DFT results

the reaction Ta(CH3O)3(NH2)* → Ta(CH3O)2(NH2)* + CH3O* on N-terminated ε-TaN(10-11); RPBE//rev-vdW-DF2 (remark: this method puts whole depositions too far uphill); reaction energy E_rxn, non-interacting separate adsorbates -0.23 eV
GaN, complex of lithium incorporated on the gallium sublattice and magnesium incorporated on the gallium sublattice (Li(Ga)–Mg(Ga)), net spin 1 μB at charge 0 and 2 μB at charge -1, in a metastable form at charge 0; DD-r2SCAN (remark: may be a broken-symmetry spin state; from an extrapolated curve; such values missed their lab check); structural relaxation energy of the q = 0 state from the atomic positions of the q = -1 state 0.64 eV; mean number of phonons emitted (Huang–Rhys factor) on relaxing in charge state 0 from the charge -1 geometry 16
MoS2, S primary knock-on atom (PKA), 2H polytype, bonded to 3 Mo, 150-atom cell at 0 K, at r2SCAN+rVV10's lattice, kicked about 3° off [0001], 47° from pointing at a bonded neighbour, on a line that passes 0.2 Å from the S atom 3.1 Å ahead; r2SCAN molecular dynamics (remark: not checked against measurements); TDE for any surviving defect 31.1 eV; TDE for Frenkel pair production (PKA or any other atom) 31.1 eV
IrSi (Pnma), Co migration by the vacancy mechanism, on Si's site, paired with a vacancy of Si, axes b < a < c, rich limits set by the pure elements or spontaneous vacancies, ignoring other compounds; optB86b-vdW on r2SCAN geometries (remark: the same calculation in r2SCAN missed its lab check; an upper bound; diffusion in real samples may be far faster); diffusion activation energy at the equilibrium vacancy concentration under Ir-rich conditions 2.55 eV; diffusion activation energy at the equilibrium vacancy concentration under Si-rich conditions 3.85 eV
F on O's site in amorphous In-Ga-Zn oxide (In:Ga:Zn = 2:2:1), at an O site originally bonded to In at 2.05 Å, In at 2.07 Å, In at 2.14 Å, Fermi level at the conduction band minimum, against ½F2 and ½O2; HSE06 (relaxed in HSE06) (remark: a learned potential made the glass; not checked against measurements; one site in one model); E_form, charge state +1 -1.09 eV
monoclinic Ga2O3, potassium incorporated on the gallium sublattice (K(Ga)), on the Ga site with 6 O neighbours at a mean 2.00 Å, net spin 1 μB at charge -1 and 0 μB at charge -2; DFT-HSE06 (remark: one charge is never the lowest (negative U); the carrier changes its orbital on the way; the host also self-traps holes; from an extrapolated curve; such barriers missed their lab check, and real ones can be far lower); height of the crossing point above the initial-state minimum in the configuration coordinate diagram, hole capture at q = -2 0.08 eV
amorphous Ga-Zn-O with Ga:Zn = 1:2, O atom (bonded to 1 Ga and 3 Zn; 2.95 Å from the defect) at interstitial H (charge +1; as a hydroxyl; nearest metals Ga at 2.4 Å, Zn at 2.5 Å, Zn at 2.5 Å, Zn at 2.7 Å and Zn at 2.7 Å); DFT-r2SCAN (remark: not checked against measurements; a learned potential made the glass; includes a lasting rearrangement of the glass; without the cell's charged background, about 0.2 eV higher per unit of positive charge; with the core hole its sign may differ); initial-state chemical shift of the O 1s binding energy from its mean in the defect-free film 0.48 eV; initial-state contribution to the O 1s binding energy shift, referenced to the same atom with no defect present 0.05 eV
unsupported (101) nanosheet comprising 6 cationic layers of t-HfO2 (P42/nmc), indexed on a 3.6 × 3.6 × 5.2 Å cell, with 2 H2O taken up on each face, doped with 1 Si for Hf per 45 Å² cell, dopants in the middle layers; r2SCAN on r2SCAN+rVV10 geometries (remark: not checked against measurements; sensitive to the arrangement of H; its sign can depend on which middle layer the dopants took); doping-induced shift in the vacuum-level offset (high-E_vac side minus low-E_vac side, as assigned before doping) -0.16 eV
C (Fd-3m), Al on C's site next to B on C's site, charge -1, spin 1/2, about C3v symmetry, nucleus: C with 1 B at 1.54 Å and 3 C at 1.54 Å, 1.54 Å from the atom with the most spin, mean of 3 alike; DFT-HSE06; smallest-magnitude principal value of the ¹³C hyperfine tensor -5.29 MHz; intermediate-magnitude principal value of the ¹³C hyperfine tensor -12.8 MHz; ¹³C hyperfine tensor eigenvalue with the largest absolute value -14.1 MHz; core contribution to A_iso(¹³C) -0.62 MHz
clean AlN(10-10) with adsorbed MoCl5, coverage 1.08 per nm², intact; r2SCAN+rVV10 (remark: partly dissociated, with a bond stretched by over 18%; at best metastable, as a reacted form is lower in r2SCAN+rVV10); net Bader charge of the adsorbate -1.50 e; adsorbate-induced shift of the vacuum level 1.20 eV; size of the Hirshfeld-partitioned spin moment on the adsorbed species 1.76 μB
wurtzite InN (P63mc), interstitial Pt; DD-RSH-CAM (remark: an unsure finite-size correction; a lower state may be missing; spin-orbit coupling matters here, and is left out; less sure for a partly filled d or f shell; this method missed its lab check); trap level Et − Ev (+/2+) 0.34 eV; trap depth Ec − Et (+/2+) 0.34 eV
Lu-doped polar orthorhombic HfO2 (Pca2₁) with Lu on 6.25% of cation sites and charge-compensating vacancies on 1.56% of O sites, (001) film at -2% biaxial strain, one quasi-random Hf30Lu2O63 cell, uniform polarization reversal through the tetragonal structure; r2SCAN+rVV10; average relative displacement of anions and cations on polarization reversal 0.564 Å; effective charge of an anion over its travel -2.02 e
SiCl3N(CH3)2/HfSi(210) adsorption system (Si-terminated surface, crystal axes chosen so that b < c < a); optB88-vdW//rev-vdW-DF2 (remark: the same calculation in rev-vdW-DF2 missed its lab check on binding energies); harmonic-oscillator adsorption free energy at 10 Pa, 200 °C 0.42 eV; harmonic-oscillator adsorption free energy at 10 Pa, 300 °C 0.71 eV; harmonic-oscillator adsorption free energy at 10 Pa, 400 °C 1.00 eV
orthorhombic Hf0.5Zr0.5O2(100) on amorphous SiO2, Zr atom (bonded to 1 H at 2.05 Å and 6 O at 2.05 to 2.42 Å; bonded to the added H; 1.4 Å into the orthorhombic Hf0.5Zr0.5O2 from the interface) at an O vacancy with added H (charge +1; 0.4 Å into the orthorhombic Hf0.5Zr0.5O2 from the interface) in a stack; PBEsol ΔSCF on HSE06 geometries (remark: atoms' shifts narrowly missed their lab check; one small model of the interface; the alloy is an ordered stand-in; includes a wider rearrangement of the stack); zirconium 3d binding-energy shift relative to the mean line inside defect-free orthorhombic Hf0.5Zr0.5O2 0.53 eV; ground-state part of the Zr 3d core-level binding-energy shift vs. the average line in pristine orthorhombic Hf0.5Zr0.5O2 0.55 eV; final-state term of ΔEB(Zr 3d) relative to the mean EB inside defect-free orthorhombic Hf0.5Zr0.5O2 -0.02 eV
N at a subsurface interstitial site of Al-terminated Al3Ti(110), 1.4 N atoms/nm², most stable site up to 2.15 Å deep; rev-vdW-DF2 (remark: this method missed its lab check on pure metals); solution energy of nitrogen with respect to gaseous NH3 less 3/2 H2 (exothermic negative) -0.61 eV; energy difference ΔE with respect to N at the surface adsorption site -0.06 eV
ZrSi2 (Cmcm, orthorhombic), F randomly substituted for Si, 5.9 per 100 lattice sites, or 9% of the Si sites; r2SCAN on PBEsol geometries (remark: many defects may have changed form on relaxing); density of states at the Fermi level 0.27 states/(eV atom)